Calculated properties

compound	symmetry	functional	enthalpy of formation [eV per atom]
TlAl3Te5	R32	DFT (r2SCAN)	-0.6